According to HSE, a W_In center (site 1 of 2) in InSb-IV (space group Cmcm) (1 out of 12) has a substitution energy E_sub of 2.66 eV.
According to HSE, Ag substituting for Ir (site 2 of 3) in La2Ir5B4 (space group Fmmm) (1 in 15) (remark: doubtful: it includes the strain energy of another functional's geometry) has a substitution energy E_sub of 3.50 eV.